First-principles data

HSE06 predicts that F on S's site next to interstitial H in 2H-MoS2 in P63/mmc has an association energy (> 0 is attractive) for Fermi energy at the valence band edge of -0.11 eV, an association energy (> 0 is attractive) for Fermi energy at mid-gap of 0.90 eV, an association energy (> 0 is attractive) for Fermi energy at the conduction band edge of 1.16 eV and an association energy (> 0 is attractive) for neutral defects of 1.13 eV.

HSE06 gives substitutional Zn adjacent to interstitial Na in diamond cubic Si in Fd-3m, cubic an association energy (> 0 is attractive) for Fermi energy at the valence band edge of 0.51 eV, an association energy (> 0 is attractive) for Fermi energy at mid-gap of 1.11 eV, an association energy (> 0 is attractive) for Fermi energy at the conduction band edge of 1.17 eV and an association energy (> 0 is attractive) for neutral defects of 1.65 eV.

HSE06 gives a Ti dopant on a Hf site adjacent to interstitial Li in monoclinic HfO2 an association energy (> 0 is attractive) for Fermi level at the host's own trapped hole's level of 0.34 eV, an association energy (> 0 is attractive) for Fermi energy at mid-gap of 0.40 eV and an association energy (> 0 is attractive) for neutral defects of 2.47 eV.

HSE06 gives a Ge dopant on an Al site adjacent to a Li dopant on an Al site in wurtzite AlN an association energy (> 0 is attractive) for Ge_Al⁺ + Li_Al⁰ ⇌ (Ge_Al-Li_Al)⁺ of 0.28 eV, an association energy (> 0 is attractive) for Ge_Al⁺ + Li_Al⁻ ⇌ (Ge_Al-Li_Al)⁰ of 0.73 eV and an association energy (> 0 is attractive) for Ge_Al⁺ + Li_Al²⁻ ⇌ (Ge_Al-Li_Al)⁻ of 1.19 eV.

r2SCAN predicts that an Al dopant on a Ga site adjacent to a missing N atom in hexagonal GaN has an association energy (> 0 is attractive) for Al_Ga⁰ + V_N³⁺ ⇌ (Al_Ga-V_N)³⁺ of -0.18 eV, an association energy (> 0 is attractive) for Al_Ga⁰ + V_N⁺ ⇌ (Al_Ga-V_N)⁺ of -0.37 eV and an association energy (> 0 is attractive) for Al_Ga⁰ + V_N⁰ ⇌ (Al_Ga-V_N)⁰ of -0.45 eV.

HSE06 gives a B dopant on a Be site adjacent to a F dopant on an O site in wurtzite BeO (remark: B_Be–F_O(-3) can rearrange into a lower defect; B_Be–F_O can rearrange into a lower defect) an association energy (> 0 is attractive) for B_Be²⁻ + F_O⁻ ⇌ (B_Be-F_O)³⁻ of 2.76 eV.

HSE06 predicts that a missing N atom adjacent to interstitial H in h-BN in P6_3/mmc, hexagonal has an association energy (> 0 is attractive) for Fermi energy at the valence band edge of -0.04 eV, an association energy (> 0 is attractive) for Fermi energy at mid-gap of 2.80 eV, an association energy (> 0 is attractive) for Fermi energy at the conduction band edge of 0.51 eV and an association energy (> 0 is attractive) for neutral defects of 4.22 eV.

r2SCAN gives La on Hf's site next to Mg on Hf's site in HfZrO4 in Pc (an ordered alloy) an association energy (> 0 is attractive) for La_Hf⁻ + Mg_Hf²⁻ ⇌ (La_Hf-Mg_Hf)³⁻ of -0.14 eV.